DFT results

Within HSE06 on r2SCAN geometries, an In atom (with a share of the trapped electrons; neighbours O at 2.18, 2.21, 2.27, 2.35 and 2.41 Å; nearest metal Zn at 2.71 Å; 2.0 Å from the defect) at an O vacancy (charge 0; the missing O was bonded to 2 In and 3 Zn; nearest metals Zn at 1.7 Å, In at 2.0 Å, Zn at 2.2 Å, Zn at 2.6 Å and In at 2.6 Å) in amorphous In-Zn oxide (In:Zn = 1:1) (remark: such values missed their lab check, which had only other elements; a learned potential made the glass; the sign means little, as η is near 1) is found to have a ¹¹⁵In nuclear quadrupole coupling constant (C_Q) of 220 MHz and an asymmetry parameter of the nuclear quadrupole interaction of 0.89.

Within harmonic transition-state theory on optB88-vdW//rev-vdW-DF2, the reaction dmbd* → CH3C(CH2)C(CH2)CH2* + H* on Al-terminated RuAl(100) (dmbd: 2,3-dimethylbutadiene) (remark: the same calculation in rev-vdW-DF2 missed its lab check on barriers) is found to have a log10 k_fwd (s⁻¹) at 200 °C of -0.8, a log10 k_fwd (s⁻¹) at 300 °C of 1.5, a log10 k_fwd (s⁻¹) at 400 °C of 3.2, a log10 of the reverse rate constant in s⁻¹ at 300 °C, per site at unit coverages of 3.1 and a log10 of the reaction probability per gas-surface collision at 300 °C of 0.0.

The reaction CH4(g) + H* → CH3* + H2(g) (exchange with a surface group; the two bonds swap partners) at a surface Si atom on H-covered 4H-SiC(0001) (surface cell area 0.98 nm²) was studied in transition-state theory on r2SCAN+rVV10 (remark: not checked against measurements), where its log10(rate/s⁻¹) per free site from the gas at 1 Torr, 1100 °C equals -8.5, its log10(rate/s⁻¹) per free site from the gas at 1 Torr, 1350 °C equals -6.6 and its log10(rate/s⁻¹) per free site from the gas at 1 Torr, 1600 °C equals -5.1.

the reaction CNH2* → NH2* + C* on Co(0001) was studied in optB88-vdW//rev-vdW-DF2 (remark: not checked against measurements), where its reaction energy E_rxn, non-interacting separate adsorbates equals 0.37 eV.